Relaxed structures from a DFT study of N on As's site next to Si on Ga's site in GaAs (F-43m)

They can include metastable forms and reference structures, such as a clean host or a free molecule. Learned potentials proposed many of the starting structures, and made any amorphous part.

A periodic cell (As127Ga127NSi, charge -1), relaxed in DD-r2SCAN (8.6% exact exchange):
256
Lattice="-11.3152 11.3152 11.3152 11.3152 -11.3152 11.3152 11.3152 11.3152 -11.3152" pbc="T T T"
As 9.883 9.884 -7.08
As 7.056 7.057 -7.042
As 12.746 7.061 -7.043
As 7.06 12.747 -7.043
Ga 11.294 11.295 -5.668
Ga 5.648 5.65 -5.636
Ga 11.321 5.649 -5.64
Ga 8.484 8.485 -5.649
Ga 5.647 11.322 -5.64
As 7.079 4.239 -4.235
As 4.237 7.08 -4.235
As 9.904 7.071 -4.235
As 7.07 9.905 -4.235
Ga 5.657 2.832 -2.831
Ga 14.173 5.63 -2.825
Ga 2.831 5.658 -2.831
Ga 8.489 5.656 -2.824
Ga 5.655 8.49 -2.824
Ga 11.327 8.484 -2.827
Ga 8.483 11.329 -2.827
Ga 5.629 14.174 -2.825
As 4.245 4.246 -1.422
As 9.9 4.235 -1.41
As 15.602 4.196 -1.422
As 7.074 7.075 -1.412
As 12.745 7.055 -1.418
As 4.234 9.901 -1.41
As 9.909 9.91 -1.417
As 7.054 12.746 -1.418
As 4.195 15.604 -1.422
Ga 2.776 2.777 -0.117
Ga 11.312 -0.002 0.003
Ga 8.476 2.819 -0.002
Ga 14.154 2.824 0.003
Ga 19.815 2.757 -0.024
Ga 16.99 5.631 -0.002
Ga 5.652 5.653 -0.007
Ga 11.317 5.654 -0.001
Ga 2.818 8.477 -0.002
Ga 8.491 8.492 -0.004
Ga -0.003 11.313 0.003
Ga 5.653 11.318 -0.001
Ga 2.823 14.155 0.003
Ga 5.63 16.992 -0.002
Ga 2.756 19.816 -0.024
As 21.202 1.165 1.23
As 1.165 21.204 1.23
As 7.062 -1.41 1.417
As 12.73 -1.415 1.415
As 4.199 1.417 1.375
As 9.899 1.42 1.423
As 15.571 1.41 1.411
As 1.416 4.2 1.375
As 7.058 4.232 1.412
As 12.732 4.243 1.415
As 18.412 4.205 1.399
As -1.411 7.063 1.417
As 4.23 7.059 1.412
As 9.899 7.069 1.41
As 15.568 7.057 1.408
As 1.419 9.9 1.423
As 7.068 9.9 1.41
As -1.416 12.731 1.415
As 4.242 12.733 1.415
As 1.409 15.572 1.411
As 7.056 15.569 1.408
As 4.204 18.413 1.399
As 18.278 -1.416 1.541
As -1.417 18.28 1.541
Ga 2.696 -0.01 2.691
Ga -0.011 2.696 2.691
Ga 11.313 -2.828 2.83
Ga 8.477 0.005 2.833
Ga 14.144 0.004 2.828
Ga 19.758 0.015 2.848
Ga 5.626 2.807 2.812
Ga 11.308 2.847 2.844
Ga 16.975 2.831 2.831
Ga 2.806 5.627 2.812
Ga 8.478 5.652 2.822
Ga 14.139 5.663 2.833
Ga 0.004 8.478 2.833
Ga 5.65 8.479 2.822
Ga 11.31 8.492 2.824
Ga -2.829 11.314 2.83
Ga 2.846 11.31 2.844
Ga 8.491 11.312 2.824
Ga 0.003 14.145 2.828
Ga 5.662 14.14 2.833
Ga 2.83 16.976 2.831
Ga 0.014 19.76 2.848
Ga 16.9 -2.86 2.9
Ga -2.861 16.902 2.899
As 12.725 -4.242 4.245
As 4.166 -1.399 4.168
As 9.894 -1.415 4.244
As 1.384 1.385 4.214
As 7.063 1.429 4.244
As 12.724 1.42 4.245
As -1.4 4.167 4.168
As 4.239 4.24 4.238
As 15.554 4.247 4.243
As 1.428 7.064 4.244
As 7.069 7.07 4.233
As 12.728 7.087 4.245
As -1.416 9.895 4.244
As 9.907 9.908 4.239
As -4.243 12.726 4.245
As 1.419 12.725 4.245
As 7.085 12.729 4.245
As 4.246 15.555 4.243
As 15.52 -1.406 4.286
As 9.901 4.279 4.268
As 4.278 9.902 4.268
As -1.407 15.521 4.286
Ga 5.614 0.001 5.612
Ga 2.815 2.816 5.628
Ga 0 5.615 5.612
Ga 8.483 8.484 5.648
Ga 11.316 -5.662 5.66
Ga 2.84 -2.824 5.66
Ga 8.476 -2.834 5.656
Ga 14.116 -2.827 5.684
Ga 11.306 0.003 5.659
Ga -2.826 2.841 5.66
Ga 14.132 2.842 5.661
Ga 8.478 2.856 5.67
Ga 5.659 5.66 5.658
Ga 11.303 5.723 5.7
Ga 16.958 5.665 5.665
Ga -2.835 8.477 5.655
Ga 2.855 8.479 5.67
Ga 0.002 11.308 5.658
Ga 5.722 11.305 5.7
Ga -2.828 14.117 5.683
Ga 2.841 14.133 5.661
Ga 5.664 16.959 5.665
As 7.044 -1.411 7.045
As -1.412 7.045 7.045
As 12.736 -7.065 7.07
As 9.89 -4.251 7.072
As 4.253 -4.247 7.074
As 1.417 -1.41 7.071
As 12.705 -1.411 7.09
As -1.411 1.419 7.071
As 4.241 1.426 7.061
As 9.891 1.422 7.07
As 15.542 1.426 7.082
As 1.425 4.242 7.061
As -4.248 4.254 7.074
As 7.092 4.293 7.099
As 12.709 4.259 7.072
As 4.292 7.093 7.099
As 15.539 7.084 7.077
As 9.917 7.183 7.132
As -4.252 9.892 7.072
As 1.42 9.892 7.07
As 7.182 9.918 7.132
As -7.066 12.737 7.07
As -1.412 12.707 7.09
As 4.257 12.71 7.072
As 1.425 15.543 7.082
As 7.082 15.54 7.077
Ga 8.502 -5.686 8.499
Ga 5.667 -2.836 8.488
Ga 11.299 -2.838 8.497
Ga 2.834 0.008 8.482
Ga 8.47 -0.001 8.471
Ga 14.132 0.004 8.494
Ga 0.007 2.835 8.482
Ga 11.302 2.839 8.49
Ga 5.666 2.853 8.478
Ga -2.837 5.668 8.488
Ga 2.852 5.667 8.478
Ga 8.503 5.745 8.528
Ga 14.062 5.725 8.49
Ga -5.687 8.503 8.499
Ga -0.002 8.471 8.47
Ga 5.744 8.504 8.527
Ga 11.202 8.819 8.536
Ga 8.818 11.203 8.536
Ga -2.839 11.3 8.496
Ga 2.838 11.303 8.49
Ga 0.002 14.133 8.494
Ga 5.724 14.063 8.49
N 10.222 10.223 9.465
As 9.916 -7.114 9.89
As 7.081 -4.255 9.901
As 12.717 -4.255 9.904
As 4.247 -1.416 9.895
As 9.886 -1.413 9.901
As 1.435 1.436 9.901
As 7.069 1.42 9.891
As 12.72 1.422 9.906
As -1.417 4.248 9.895
As 4.293 4.294 9.91
As 9.893 4.259 9.903
As -4.256 7.082 9.901
As 1.419 7.071 9.891
As 12.601 7.178 9.867
As -7.115 9.918 9.89
As -1.414 9.887 9.9
As 4.257 9.895 9.903
As 7.177 12.602 9.867
As -4.256 12.718 9.904
As 1.421 12.721 9.906
As 7.227 7.229 10.015
Si 10.356 10.357 11.169
Ga 11.301 -5.687 11.312
Ga 2.837 -2.836 11.311
Ga 8.487 -2.836 11.321
Ga 0.012 0.014 11.31
Ga 5.662 0.001 11.308
Ga -2.838 2.838 11.311
Ga 8.487 2.834 11.312
Ga 2.86 2.861 11.309
Ga 0 5.663 11.308
Ga 5.737 5.739 11.32
Ga 11.299 5.68 11.317
Ga -2.838 8.488 11.321
Ga 2.832 8.488 11.312
Ga -5.687 11.302 11.312
Ga 5.679 11.3 11.317
Ga 8.633 8.634 11.644
As 1.418 -1.418 12.72
As 7.072 -1.416 12.728
As -1.419 1.419 12.72
As 4.247 1.414 12.719
As 1.413 4.248 12.719
As 7.065 4.233 12.735
As -1.417 7.073 12.728
As 4.232 7.066 12.735
Ga 8.49 -5.681 14.135
Ga 5.659 -2.835 14.141
Ga 2.834 0.001 14.132
Ga -0.001 2.835 14.132
Ga 5.651 2.823 14.145
Ga -2.836 5.66 14.141
Ga 2.822 5.652 14.145
Ga -5.682 8.491 14.135
As 1.431 1.433 15.531
As 7.071 -4.258 15.552
As 4.246 -1.414 15.551
As -1.415 4.247 15.551
As 4.245 4.246 15.557
As -4.259 7.072 15.553
Ga 0.026 0.027 16.948
Ga 2.82 -2.808 16.977
Ga 5.652 0.002 16.975
Ga -2.809 2.821 16.977
Ga 2.836 2.837 16.975
As 1.45 -1.349 18.371
As -1.35 1.451 18.371
Ga 2.778 0.11 19.847
Ga 0.108 2.779 19.847
As 1.286 1.287 21.338

A periodic cell (As127Ga127NSi, charge +1), relaxed in r2SCAN:
256
Lattice="-11.3358 11.3358 11.3358 11.3358 -11.3358 11.3358 11.3358 11.3358 -11.3358" pbc="T T T"
As 7.088 7.09 -7.09
As 12.75 7.099 -7.101
As 9.915 9.916 -7.086
Ga 11.331 5.676 -5.678
Ga 8.5 8.501 -5.662
Ga 14.163 8.505 -5.672
Ga 11.326 11.327 -5.66
Ga 8.504 14.165 -5.672
As 7.078 4.25 -4.251
As 4.249 7.08 -4.251
As 15.585 7.085 -4.256
As 9.916 7.083 -4.248
As 7.082 9.918 -4.248
Ga 5.662 2.829 -2.83
Ga 11.334 2.837 -2.839
Ga 8.496 5.665 -2.832
Ga 14.183 5.653 -2.836
Ga 5.663 8.497 -2.832
Ga 11.337 8.496 -2.83
Ga 8.495 11.338 -2.829
Ga 5.652 14.184 -2.837
As 7.087 1.417 -1.417
As 12.749 1.418 -1.418
As 4.201 4.203 -1.413
As 15.613 4.222 -1.42
As 9.917 4.251 -1.417
As 1.416 7.088 -1.417
As 7.065 7.066 -1.414
As 12.761 7.074 -1.418
As 4.249 9.919 -1.417
As 9.915 9.916 -1.415
As 1.417 12.75 -1.418
As 7.073 12.763 -1.418
As 4.221 15.614 -1.42
Ga 11.333 0.004 0.005
Ga 17.001 0.004 0.004
Ga 2.772 2.774 0.02
Ga 8.503 2.835 0.004
Ga 14.168 2.833 -0.001
Ga 19.834 2.82 -0.021
Ga 5.639 5.641 0.004
Ga 11.335 5.667 0
Ga 17.011 5.657 -0.003
Ga 2.833 8.504 0.004
Ga 8.491 8.492 0
Ga 14.172 8.497 0
Ga 0.003 11.334 0.005
Ga 5.666 11.337 0
Ga 2.832 14.169 -0.002
Ga 8.496 14.173 -0.001
Ga 0.002 17.002 0.004
Ga 5.656 17.012 -0.003
Ga 2.818 19.835 -0.02
As 21.277 1.284 1.285
As 1.283 21.278 1.284
As 7.087 -1.418 1.417
As 12.749 -1.419 1.419
As 4.245 1.405 1.406
As 9.921 1.43 1.43
As 15.585 1.417 1.417
As 1.404 4.247 1.406
As 7.081 4.249 1.421
As 18.434 4.234 1.416
As 12.752 4.253 1.42
As -1.419 7.088 1.418
As 4.248 7.082 1.421
As 9.916 7.083 1.417
As 15.589 7.077 1.419
As 1.429 9.922 1.431
As 7.082 9.917 1.417
As -1.42 12.75 1.419
As 4.252 12.753 1.42
As 1.416 15.586 1.417
As 7.076 15.59 1.419
As 4.234 18.435 1.416
Ga 5.662 -2.831 2.829
Ga 11.334 -2.839 2.838
Ga 2.772 0.019 2.773
Ga 8.503 0.003 2.835
Ga 14.169 -0.002 2.833
Ga 19.834 -0.021 2.82
Ga 0.019 2.773 2.774
Ga 5.663 2.835 2.835
Ga 17.003 2.832 2.832
Ga 2.833 5.664 2.835
Ga 8.501 5.673 2.843
Ga 14.167 5.668 2.839
Ga 0.002 8.504 2.835
Ga 5.671 8.502 2.843
Ga 11.329 8.507 2.833
Ga 8.505 11.331 2.833
Ga -0.003 14.169 2.833
Ga 5.667 14.168 2.838
Ga 2.83 17.004 2.832
Ga -0.022 19.835 2.82
Ga 11.335 2.857 2.857
Ga 2.855 11.336 2.857
As 4.201 -1.414 4.203
As 15.613 -1.421 4.222
As 1.404 1.405 4.247
As 7.081 1.42 4.249
As 18.434 1.415 4.235
As -1.415 4.202 4.203
As 1.419 7.083 4.25
As -1.422 15.614 4.222
As 7.078 -4.252 4.251
As 9.917 -1.417 4.251
As 12.752 1.419 4.253
As 4.25 4.251 4.251
As 9.921 4.29 4.291
As 15.586 4.25 4.251
As -4.253 7.079 4.251
As 7.09 7.091 4.264
As 12.743 7.091 4.257
As -1.418 9.919 4.251
As 4.289 9.922 4.29
As 9.917 9.919 4.258
As 7.09 12.744 4.257
As 1.418 12.754 4.254
As 4.249 15.587 4.251
Ga 5.639 0.004 5.641
Ga 0.003 5.64 5.641
Ga 11.331 -5.679 5.676
Ga 8.496 -2.832 5.665
Ga 14.183 -2.837 5.653
Ga 11.335 0 5.668
Ga 17.011 -0.004 5.658
Ga 2.834 2.834 5.665
Ga 8.501 2.842 5.673
Ga 14.167 2.838 5.668
Ga 5.67 5.671 5.672
Ga 11.337 5.729 5.729
Ga 16.999 5.668 5.668
Ga -2.833 8.497 5.665
Ga 2.841 8.503 5.673
Ga 8.505 8.506 5.688
Ga 14.128 8.493 5.706
Ga -0.001 11.337 5.668
Ga 5.727 11.338 5.729
Ga 8.493 14.129 5.705
Ga -2.838 14.185 5.653
Ga 2.837 14.168 5.668
Ga 5.666 17 5.668
As 7.089 -7.09 7.09
As 12.75 -7.101 7.099
As 9.916 -4.249 7.084
As 1.416 -1.418 7.088
As 7.065 -1.414 7.067
As 12.761 -1.419 7.074
As -1.419 1.417 7.089
As 4.248 1.42 7.083
As 9.916 1.417 7.084
As 15.589 1.418 7.077
As 1.419 4.249 7.083
As -4.253 4.25 7.08
As 7.09 4.263 7.092
As 12.743 4.256 7.091
As -7.092 7.09 7.09
As -1.415 7.066 7.067
As 4.262 7.091 7.092
As -4.25 9.918 7.084
As 1.415 9.917 7.084
As 12.684 9.923 7.144
As 4.255 12.744 7.092
As 9.921 12.685 7.144
As -1.42 12.763 7.075
As 1.417 15.59 7.077
As 9.922 7.186 7.186
As 7.184 9.924 7.186
Ga 8.5 -5.663 8.502
Ga 14.164 -5.673 8.505
Ga 5.663 -2.832 8.498
Ga 11.337 -2.83 8.497
Ga 2.833 0.003 8.505
Ga 8.492 -0.001 8.493
Ga 14.172 -0.001 8.497
Ga 0.003 2.834 8.504
Ga 5.672 2.842 8.503
Ga 11.33 2.832 8.507
Ga -2.833 5.664 8.498
Ga 2.841 5.672 8.503
Ga 8.504 5.688 8.506
Ga 14.127 5.705 8.494
Ga -5.664 8.501 8.501
Ga -0.002 8.492 8.493
Ga 5.687 8.506 8.506
Ga -2.832 11.338 8.497
Ga 2.831 11.331 8.507
Ga 5.704 14.129 8.494
Ga 11.184 8.724 8.724
Ga 8.722 11.185 8.724
As 9.915 -7.086 9.917
As 7.082 -4.249 9.918
As 4.249 -1.417 9.919
As 9.915 -1.416 9.917
As 1.429 1.43 9.923
As 7.082 1.416 9.917
As -1.418 4.25 9.919
As 4.289 4.29 9.923
As 9.917 4.257 9.919
As -4.25 7.083 9.918
As 1.415 7.083 9.918
As 12.684 7.143 9.923
As 7.184 7.185 9.924
As -7.088 9.916 9.917
As -1.417 9.916 9.917
As 4.256 9.918 9.919
As 7.142 12.685 9.923
N 10.036 10.037 10.037
Si 11.089 11.09 11.091
Ga 8.722 8.723 11.185
Ga 11.326 -5.66 11.328
Ga 8.495 -2.83 11.339
Ga 0.003 0.004 11.335
Ga 5.666 0 11.337
Ga 8.506 2.832 11.331
Ga 2.856 2.857 11.337
Ga -0.001 5.667 11.337
Ga 5.727 5.728 11.339
Ga -2.831 8.496 11.339
Ga 2.831 8.507 11.331
Ga -5.662 11.327 11.328
As 7.09 4.256 12.745
As 4.255 7.091 12.744
As 9.922 7.143 12.685
As 7.142 9.923 12.685
As 1.417 -1.419 12.751
As 7.072 -1.419 12.763
As -1.42 1.418 12.751
As 4.252 1.419 12.754
As 1.418 4.253 12.754
As -1.42 7.074 12.763
Ga 8.493 5.705 14.129
Ga 5.704 8.494 14.129
Ga 8.504 -5.673 14.165
Ga 5.651 -2.837 14.185
Ga 2.832 -0.002 14.17
Ga 8.495 -0.001 14.174
Ga -0.003 2.833 14.17
Ga 5.667 2.838 14.169
Ga -2.838 5.653 14.185
Ga 2.837 5.668 14.168
As 4.221 -1.421 15.615
As 1.416 1.417 15.586
As 7.076 1.418 15.59
As -1.422 4.222 15.614
As 4.249 4.25 15.588
As 1.417 7.077 15.59
Ga 0.002 0.004 17.003
Ga 5.656 -0.003 17.013
Ga 2.83 2.832 17.004
Ga 5.666 5.667 17.001
As 4.233 1.415 18.435
Ga 2.818 -0.021 19.836
Ga -0.022 2.82 19.835
As 1.283 1.284 21.279

A periodic cell (As127Ga127NSi, charge -1), relaxed in r2SCAN:
256
Lattice="-11.3358 11.3358 11.3358 11.3358 -11.3358 11.3358 11.3358 11.3358 -11.3358" pbc="T T T"
As 7.069 7.071 -7.055
As 12.769 7.075 -7.056
As 9.902 9.903 -7.094
As 7.073 12.77 -7.056
Ga 11.342 5.659 -5.65
Ga 8.5 8.501 -5.66
Ga 5.658 11.343 -5.65
Ga 11.315 11.316 -5.678
Ga 5.659 5.66 -5.647
As 7.092 4.246 -4.243
As 4.245 7.093 -4.243
As 9.922 7.084 -4.243
As 7.083 9.923 -4.243
Ga 5.667 2.838 -2.836
Ga 14.199 5.641 -2.83
Ga 2.837 5.668 -2.836
Ga 8.504 5.667 -2.829
Ga 5.665 8.506 -2.829
Ga 11.348 8.499 -2.832
Ga 8.498 11.349 -2.832
Ga 5.639 14.2 -2.83
As 9.918 4.243 -1.413
As 15.631 4.203 -1.425
As 4.252 4.253 -1.425
As 7.087 7.088 -1.415
As 12.769 7.068 -1.42
As 4.242 9.919 -1.413
As 9.927 9.928 -1.42
As 7.067 12.77 -1.42
As 4.202 15.632 -1.425
Ga 2.779 2.78 -0.117
Ga 11.333 -0.002 0.003
Ga 8.491 2.824 -0.002
Ga 14.18 2.829 0.003
Ga 19.852 2.763 -0.023
Ga 17.021 5.641 -0.002
Ga 5.662 5.663 -0.007
Ga 11.337 5.664 -0.001
Ga 2.823 8.492 -0.002
Ga 8.506 8.507 -0.004
Ga -0.003 11.334 0.003
Ga 5.663 11.338 -0.001
Ga 2.828 14.181 0.003
Ga 5.64 17.023 -0.002
Ga 2.762 19.853 -0.023
As 21.243 1.169 1.232
As 1.168 21.244 1.232
As 7.075 -1.412 1.42
As 12.753 -1.417 1.417
As 4.206 1.42 1.377
As 9.917 1.423 1.426
As 15.6 1.413 1.414
As 1.418 4.207 1.377
As 7.071 4.239 1.414
As 18.446 4.213 1.402
As 12.756 4.251 1.418
As -1.413 7.076 1.42
As 4.238 7.072 1.414
As 9.917 7.082 1.412
As 15.596 7.07 1.411
As 1.422 9.918 1.426
As 7.081 9.918 1.412
As -1.419 12.754 1.417
As 4.249 12.757 1.418
As 1.412 15.601 1.414
As 7.069 15.597 1.411
As 4.212 18.447 1.402
As 18.313 -1.418 1.543
As -1.419 18.314 1.543
Ga 2.702 -0.01 2.698
Ga -0.011 2.703 2.697
Ga 11.334 -2.833 2.835
Ga 8.493 0.005 2.839
Ga 14.17 0.004 2.833
Ga 5.636 2.812 2.817
Ga 17.006 2.837 2.836
Ga 11.329 2.852 2.849
Ga 2.811 5.637 2.817
Ga 8.493 5.662 2.827
Ga 14.165 5.674 2.838
Ga 0.004 8.494 2.838
Ga 5.66 8.494 2.827
Ga 11.331 8.507 2.83
Ga -2.834 11.335 2.835
Ga 2.851 11.33 2.849
Ga 8.506 11.332 2.83
Ga 0.003 14.171 2.833
Ga 5.672 14.166 2.838
Ga 2.836 17.008 2.836
Ga 16.932 -2.865 2.904
Ga 19.796 0.017 2.852
Ga -2.866 16.933 2.904
Ga 0.016 19.797 2.852
As 4.175 -1.402 4.177
As 1.387 1.388 4.222
As -1.403 4.176 4.177
As 4.247 4.248 4.246
As 7.082 7.083 4.24
As 9.925 9.926 4.247
As 12.749 -4.249 4.253
As 9.912 -1.417 4.252
As 15.549 -1.408 4.294
As 7.076 1.432 4.252
As 12.748 1.422 4.252
As 9.919 4.286 4.276
As 15.582 4.255 4.251
As 1.431 7.077 4.252
As 12.751 7.1 4.253
As -1.418 9.913 4.252
As 4.285 9.92 4.276
As -4.25 12.75 4.253
As 1.421 12.749 4.252
As 7.098 12.752 4.253
As -1.409 15.55 4.293
As 4.254 15.584 4.251
Ga 5.625 0.001 5.623
Ga 2.82 2.821 5.639
Ga 0 5.626 5.623
Ga 11.337 -5.672 5.671
Ga 2.845 -2.83 5.67
Ga 8.492 -2.84 5.666
Ga 14.142 -2.832 5.694
Ga 11.327 0.003 5.669
Ga -2.831 2.846 5.67
Ga 14.158 2.847 5.671
Ga 8.493 2.861 5.68
Ga 5.669 5.67 5.668
Ga 11.325 5.732 5.71
Ga 16.989 5.675 5.676
Ga -2.841 8.493 5.666
Ga 2.86 8.494 5.68
Ga 8.498 8.499 5.657
Ga 0.002 11.328 5.669
Ga 5.731 11.326 5.71
Ga -2.833 14.144 5.694
Ga 2.846 14.159 5.671
Ga 5.674 16.99 5.676
As 12.759 -7.078 7.083
As 4.261 -4.255 7.087
As 9.909 -4.259 7.086
As 1.42 -1.413 7.084
As 7.058 -1.414 7.059
As 12.729 -1.414 7.103
As -1.414 1.421 7.084
As 4.249 1.429 7.074
As 9.909 1.424 7.083
As 15.571 1.429 7.095
As 1.427 4.25 7.074
As -4.256 4.262 7.087
As 7.105 4.301 7.112
As 12.732 4.266 7.085
As -1.415 7.059 7.058
As 4.3 7.106 7.112
As 15.567 7.097 7.09
As 9.934 7.195 7.143
As -4.26 9.91 7.086
As 1.423 9.911 7.083
As 7.194 9.935 7.143
As -1.415 12.73 7.103
As 4.265 12.734 7.085
As -7.079 12.76 7.083
As 1.428 15.572 7.095
As 7.096 15.568 7.09
Ga 8.518 -5.696 8.515
Ga 5.677 -2.841 8.504
Ga 11.319 -2.843 8.512
Ga 2.839 0.008 8.498
Ga 8.486 -0.001 8.486
Ga 14.158 0.004 8.51
Ga 0.007 2.84 8.498
Ga 11.323 2.844 8.506
Ga 5.676 2.858 8.494
Ga -2.842 5.678 8.504
Ga 2.857 5.677 8.494
Ga 14.088 5.736 8.505
Ga 8.518 5.755 8.543
Ga -5.697 8.519 8.515
Ga -0.002 8.487 8.486
Ga 5.753 8.519 8.543
Ga 11.223 8.832 8.548
Ga 8.83 11.224 8.548
Ga -2.844 11.321 8.512
Ga 2.843 11.324 8.506
Ga 5.734 14.089 8.505
Ga 0.002 14.159 8.51
N 10.235 10.236 9.48
As 9.935 -7.128 9.908
As 7.094 -4.263 9.919
As 12.74 -4.263 9.922
As 4.255 -1.419 9.913
As 9.904 -1.416 9.919
As 1.437 1.438 9.919
As 7.083 1.423 9.91
As 12.744 1.425 9.924
As -1.42 4.256 9.913
As 4.3 4.302 9.928
As 9.912 4.266 9.921
As -4.264 7.095 9.919
As 1.422 7.084 9.91
As 12.625 7.192 9.885
As -7.128 9.936 9.908
As -1.417 9.905 9.919
As 4.265 9.913 9.92
As 7.191 12.626 9.885
As -4.264 12.741 9.922
As 1.424 12.745 9.924
As 7.24 7.241 10.033
Si 10.373 10.374 11.186
Ga 11.321 -5.697 11.333
Ga 2.842 -2.842 11.332
Ga 8.502 -2.842 11.342
Ga 0.012 0.014 11.331
Ga 5.672 0.001 11.328
Ga -2.843 2.844 11.332
Ga 8.502 2.839 11.333
Ga 2.865 2.866 11.33
Ga 0 5.674 11.328
Ga 5.747 5.749 11.341
Ga 11.32 5.69 11.337
Ga -2.843 8.503 11.342
Ga 2.838 8.503 11.333
Ga -5.698 11.323 11.333
Ga 5.689 11.321 11.337
Ga 8.647 8.649 11.662
As 1.42 -1.42 12.744
As -1.421 1.422 12.744
As 4.255 1.417 12.743
As 1.416 4.256 12.743
As 7.085 -1.418 12.752
As 7.078 4.241 12.758
As -1.419 7.086 12.752
As 4.24 7.079 12.758
Ga 8.505 -5.691 14.162
Ga 5.669 -2.84 14.167
Ga 2.839 0.001 14.157
Ga -0.001 2.84 14.157
Ga 5.661 2.828 14.171
Ga -2.841 5.67 14.167
Ga 2.827 5.662 14.171
Ga -5.692 8.506 14.162
As 7.084 -4.266 15.581
As 4.253 -1.416 15.58
As 1.434 1.435 15.56
As -1.417 4.254 15.58
As 4.253 4.254 15.585
As -4.267 7.085 15.581
Ga 2.825 -2.813 17.008
Ga 0.026 0.027 16.979
Ga 5.663 0.002 17.007
Ga -2.814 2.826 17.008
Ga 2.841 2.842 17.006
As 1.452 -1.351 18.405
As -1.352 1.453 18.405
Ga 2.783 0.11 19.884
Ga 0.109 2.784 19.884
As 1.285 1.286 21.379
